DFT results

Calculations on U2Co2Al in P4/mbm with r2SCAN yield a unit-cell parameter a of 7.052 Å and a c of 3.355 Å. Measurements on it find a = 7.091, c = 3.461 Å (U3Si2 type).
With HSE06, we obtain for Ge substituting for Sb (site 3 of 4) in In3GaAl2Sb6 in Pmm2 (1 in 24) a calculated max. energy gap near EF of 0.811 eV and a calculated HOMO-LUMO gap of 0.000 eV.
Calculations on the (11-20) surface plane of trigonal RbGeO6I in P312 (5.1 Å thick film) with LDA yield an E_vac − E_VBM of 5.92 eV.
Calculations on tetragonal Lu4SnGeTe2 in I-4 with r2SCAN (remark: doubtful: the cell and its end members may not have kept one structure) yield a mixing enthalpy with respect to I-42d Lu2GeTe and I-42d Lu2SnTe of 0.262 meV atom⁻¹.
Calculations on the (010) surface plane of monoclinic NiGeP3 in Cc (21.1 Å thick film) with HISS yield a calculated band gap of 0.00 eV.
With r2SCAN+D3(BJ), we obtain for hexagonal BaCuSb (barium copper antimonide) in P63/mmc an atomic volume of 28.6 Å3/atom.
With PBEsol, we obtain for La2PtN2 in Fmmm a density of states within about 0.4 eV of the Fermi energy of 0.212 states/eV per atom, a Hill-averaged shear modulus GH of 58.66 GPa, a VRH Young's modulus of 153.1 GPa, a Poisson's ratio νH in the Hill approximation of 0.305, a longitudinal acoustic velocity (polycrystalline average) of 4.667 km/s and an isotropic aggregate VS of 2.471 km/s.
With LDA, we obtain for a two-dimensional structure of monoclinic MgMoF6 (magnesium molybdenum fluoride) in C2/m (layer count 1) a calculated band gap of 0.00 eV.